Computed values

When CaZn10In intermetallic in Pmmm, No. 47 is calculated with r2SCAN, the volume is 17 Å³ per atom.